Simulation summary

Within HSE06-D3(BJ)//r2SCAN+rVV10, HfCl4 adsorbed on a full inhibitor layer of aniline (bound by aniline → aniline*; 3.3 per nm²), less one molecule per cell, on F-terminated amorphous HfO₂ (6.7 F nm⁻²) (slab cell with a surface area of 1.19 nm²) (remark: not checked against measurements; includes a rearrangement of the surface; it binds more strongly between the inhibitors; one patch of a glass that a learned potential made; the slab has a lower form) is found to have a molecular adsorption energy (negative if bound) of -1.66 eV. Within r2SCAN+rVV10, MoCl5 adsorbed on a full inhibitor layer of phenylphosphonic acid (bound by PhPO3H2 → PC6H6O3* + ½ H2; 2.0 per nm²), less one molecule per cell, on bare W(110) surface (slab cell with a surface area of 1.48 nm²) (remark: not checked against measurements) is found to have a molecular adsorption energy (negative if bound) of -6.79 eV. Within optB88-vdW//r2SCAN+rVV10, bis(ethylcyclopentadienyl)ruthenium adsorbed on a full inhibitor layer of octylphosphonic acid (bound by OctPO3H2 → PC8H18O3* + ½ H2; 5.7 per nm²) on bare Ru(0001) (1.57 nm² cell) (remark: not checked against measurements; includes a rearrangement of the surface) is found to have a molecular adsorption energy (negative if bound) of -0.65 eV. Dicarbonyl(cyclopentadienyl)(ethyl)ruthenium adsorbed on a full inhibitor layer of butanethiol (bound by BuSH → C4H9S* + ½ H2; 5.6 per nm²) on bare TiN(100) surface (slab cell with a surface area of 1.78 nm²) was studied in rev-vdW-DF2//r2SCAN+rVV10 (remark: not checked against measurements; its electronic state is in doubt; the reference layer relaxed to a lower form), where its molecular adsorption energy (negative if bound) equals -0.32 eV. Within r2SCAN+rVV10, GaCl3 adsorbed on a full inhibitor layer of (dimethylamino)trimethylsilane (bound by SiMe3(NMe2) + H* → SiC3H9* + C2H7N; 2.8 per nm²), less one molecule per cell, on a-SiO₂ slab with 4.1 surface OH per nm² (slab cell with a surface area of 1.45 nm²) (remark: not checked against measurements; one patch of a glass that a learned potential made; the slab has a lower form) is found to have a molecular adsorption energy (negative if bound) of -1.09 eV. Within optB88-vdW//r2SCAN+rVV10, bis(cyclopentadienyl)ruthenium adsorbed on a-Si₃N₄ with 4.3 F/nm² and 4.3 NH/nm² (slab cell with a surface area of 1.16 nm²) (remark: not checked against measurements; one patch of a glass that a learned potential made; the slab has a lower form) is found to have a molecular adsorption energy (negative if bound) of -0.78 eV. Within rev-vdW-DF2//r2SCAN+rVV10, (2,4-dimethylpentadienyl)(ethylcyclopentadienyl)ruthenium adsorbed on a full inhibitor layer of 3-hexyne (bound by hexyne → C6H9* + ½ H2; 2.7 per nm²), less one molecule per cell, on bare Cu(111) surface (slab cell with a surface area of 1.48 nm²) (remark: not checked against measurements) is found to have a molecular adsorption energy (negative if bound) of -0.82 eV. H2 adsorbed on amorphous WO3 with 4.1 OH per nm² (a model of tungsten's native oxide), carrying the product of O-H* + Mo(MeCp)(CO)2(NO) → O-Mo(CO)2(NO)* + MeCpH (1.46 nm² cell) was studied in rev-vdW-DF2//r2SCAN+rVV10 (remark: not checked against measurements; includes a rearrangement of the surface; one patch of a glass that a learned potential made; the precursor's own reaction is doubtful), where its molecular adsorption energy (negative if bound) equals -0.40 eV.